Computed values

## Ba3SrSi2O8 (space group P-3m1), n-type carriers
HSE06+SOC results
peak τ-scaled power factor σS²/τ at 300 K under the constraint abs(S) ≥ 100 μV K⁻¹: 8.5 ×10¹⁰ W/(m K² s)